Compound; Symmetry; Theory; ΔHf [eV atom⁻¹]
Mn3GaN; Pm-3m; r²SCAN; -0.41
tetragonal Eu2CoAl4Si2; I4/mmm; r²SCAN; -0.53
orthorhombic CaMg4Zn2; Cmmm; r2SCAN+rVV10; -0.12
trigonal CaSiTeO6; P312; HSEsol; -2.28